Calculated properties

[DD-PBE0 on HSE06 geometries] β-Si3N4 (P63/m), Au on Si's site, charge +1, spin 1, about C1 symmetry, nucleus: N with 2 Si at 1.76 to 1.77 Å and 1 Au at 1.94 Å, with the most spin (remark: the sign means little, as η is near 1): ¹⁴N nuclear quadrupole coupling constant = -1.91 MHz
[r2SCAN meta-GGA] InP, Cl(P) defect, net charge +2 e (remark: such values missed their lab check, which had only other elements; one k-point can split like atoms by about 0.3 eV): initial-state In 3d core-level binding-energy shift relative to the perfect crystal, averaged over 4 atoms 2.9 Å from the defect center = 1.10 eV, initial-state P 2p core-level binding-energy shift relative to the perfect crystal, averaged over 11 atoms 4.2 Å from the defect center = 0.56 eV